Calculated properties

Calculations on Y3Ni2Cu4 (space group C2/m) with r²SCAN yield an average Bader charge of Y of 1.69 e, an average Bader charge of Ni of -0.96 e and an average Bader charge of Cu of -0.79 e. With r²SCAN, we obtain for Y$_5$Ru$_{19}$P$_{12}$ (space group P-62m) a density of states at the Fermi level of 0.42 per eV per atom. With r2SCAN+rVV10, we obtain for AsN (space group C2/m) an average Bader volume of As of 27.7 Å^3 and an average Bader volume of N of 18.5 Å^3. Calculations on CaCuAu$_3$ (space group I4mm) with r²SCAN yield a N(E$_F$) with SOC of 0.38 per eV per atom. With r²SCAN, we obtain for Ti$_{10}$Al$_3$Sb$_3$ (space group P-62m) a Fermi-level DOS projected onto Ti 3d orbitals (per eV per Ti atom) of 0.89, a Fermi-level DOS projected onto Al 3p orbitals (per eV per Al atom) of 0.089, a Fermi-level DOS projected onto Sb 5s orbitals (per eV per Sb atom) of 0.003 and a Fermi-level DOS projected onto Sb 5p orbitals (per eV per Sb atom) of 0.056. With r²SCAN, we obtain for ZrRhPdSn (space group F-43m) a formation energy from the elements of -0.76 eV atom⁻¹. Calculations on La2YC6 (space group C2/m) with r²SCAN yield an elastic stiffness constant C$_{46}$ of 22.8 GPa. Calculations on alpha-PdCl2 (space group Pnnm) with r2SCAN+rVV10 yield a ΔE(VB1–VB2) of 0.00 eV. Calculations on C$_{14}$H$_{16}$N$_2$O$_8$Zn (space group P-1) with r2SCAN+rVV10 shifted to the HSE06 gap yield a refractive index at 589 nm for light polarized at 24° to b of 1.54, a refractive index for 589 nm light polarised at an angle of 37° to the a-axis of 1.87 and a RI at 589 nm (23° from the c axis) of 2.44. Calculations on Ca$_4$Ni$_4$Si$_3$ (space group Cmcm) with r²SCAN yield a Fermi-level DOS projected onto Ca 3d orbitals (per eV per Ca atom) of 0.23, a Fermi-level DOS projected onto Ni 3d orbitals (per eV per Ni atom) of 0.43 and a Fermi-level DOS projected onto Si 3p orbitals (per eV per Si atom) of 0.36. With r²SCAN, we obtain for ZrNiP2 (space group P4/nmm) a modulus of elasticity in shear of 81.8 GPa, a modulus of elasticity in tension of 210 GPa, a Poisson ratio of 0.28, a mass per unit volume of 6.08 g/cc, an inverse volume compressibility of 162 GPa and an A$_U$ of 0.05. Calculations on Cs$_3$IBr (space group P2$_1$/m) with r2SCAN+rVV10 yield a saturation magnetisation μ_0M_s of 0.011 T and a spin polarization P at the Fermi energy of 32 %. Calculations on MgV$_3$O$_4$F$_4$ (space group Pm) with r2SCAN+U shifted to the HSE06 gap yield a theoretical absorption onset relative to the band gap of 0.01 eV, an optical absorption edge at 10 μm⁻¹ (direct transitions only) of 1.96 eV, a linear absorption coefficient (direct transitions, 589 nm) of 9.4 per μm and a η$_{max}$ of an ideal 0.5 μm thick solar cell (direct transitions only) of 26.1 %. Calculations on BaPtAs$_2$ (space group Cmcm) with r²SCAN yield a plasma frequency ω$_p$ of 3.87 eV, a root-mean-square Fermi velocity of 6.58 ×10⁵ m/s, a ρ·λ of 22.8 ×10⁻¹⁶ Ω m², a lowest Drude plasma frequency of 2.26 eV, a maximum plasma frequency of 4.53 eV and a ρλ along the most favorable axis of 16.7 ×10⁻¹⁶ Ω m². Calculations on RbAuBr3 (space group C2/m) with r2SCAN+rVV10 yield a bulk/shear modulus ratio of 3.07, a longitudinal wave velocity of 2.21 km/s, a shear wave velocity of 1.05 km/s, a Debye velocity of 1.19 km/s, a Debye temperature (Θ$_D$) of 111 K and a minimum lattice thermal conductivity of 0.24 W/m·K. With r2SCAN shifted to the HSE06 gap, we obtain for HfZrNi$_2$Sn$_2$ (space group Pm) an index of refraction for b-polarized light (589 nm) of 4.24, a refractive index for 589 nm light polarised at an angle of 51° to the a-axis of 4.26 and a RI at 589 nm (32° from the c axis) of 4.27. With r²SCAN, we obtain for Li2Ba2UN4 (space group C2/m) a hole mass along the a-axis of 0.98 m0, a hole effective mass along the b axis of 0.99 m0 and an effective mass of holes along c* of 5.6 m0. With r2SCAN+rVV10, we obtain for SrAg$_2$GeTe$_4$ (space group I222) an electric field gradient V$_{zz}$ at Ge of 1.55 ×10²¹ V/m², an asymmetry parameter η of the Ge EFG tensor of 0.49, an absolute value of the nuclear quadrupole coupling constant of germanium of 7.34 MHz, a highest-frequency Ge NQR line of 1.20 MHz, an electric field gradient V$_{zz}$ at Te of 44.9 ×10²¹ V/m² and an asymmetry parameter η of the Te EFG tensor of 0.67. With r2SCAN+rVV10, we obtain for Na2TlGaBr4 (space group P2/m) a Na–Br nearest-neighbor distance of 2.93 Å, a Ga–Br nearest-neighbor distance of 3.17 Å and a Tl–Br nearest-neighbor distance of 3.24 Å. Calculations on CeCl6RbTl2 (space group P21/c) with r2SCAN+U yield a formation energy from the elements of -2.01 eV atom⁻¹. With r²SCAN, we obtain for AgZnIn2 (space group Amm2) a bandwidth of hyperbolic dispersion of 0.00 eV and a ⟨ε$_2$^inter⟩ (800–2500 nm) of 60. Calculations on SrGe$_2$O$_5$ (space group P-1) with HSE06 yield a theoretical E$_g$ (direct) of 4.39 eV and a theoretical fundamental gap including spin–orbit effects of 4.34 eV. With r2SCAN+rVV10, we obtain for Ca$_6$Bi$_3$As (space group P2$_1$/c) an occupation n_6s per Bi atom of 1.8, a Bi 6s-band center vs. VBM (occupied states) of -9.80 eV, an occupation n_6p per Bi atom of 4.9, a Bi 6p-band center vs. VBM (occupied states) of -1.18 eV, an occupation n_4s per As atom of 1.8 and an As 4s-band center vs. VBM (occupied states) of -9.80 eV. Calculations on Cu$_5$Au$_6$Sb (space group P2/m) with r²SCAN yield a formation energy from the elements of 0.02 eV atom⁻¹.